{"compound": "K4NaAg3O4", "space_group": "I-42m", "method": "GGA-PBEsol", "remark": "doubtful: the cell and its end members may not have kept one structure", "energy relative to the composition-weighted average of KNaO and KAgO in their P4/nmm forms [meV per atom]": 3.159}